Task: estimate the TPSS result for ordered Sn0.2Ge0.8S [Cm, #8] (remark: doubtful: it includes the strain energy of another functional's geometry).
Answer: enthalpy of formation -0.3 eV per atom

Q: What does DFT-LDA give for Ga3Al5N3As5 [Cm, #8] (remark: doubtful: it includes the strain energy of another functional's geometry)?
A: The enthalpy of formation is -0.5 eV per atom.

Task: estimate the r²SCAN result for ZrSi4CGe4 [Imm2].
Answer: enthalpy of formation 0.1 eV per atom

Q: What does GGA-PBEsol give for FeNi3B4 [Pm, #6]?
A: The enthalpy of formation is -0.4 eV per atom.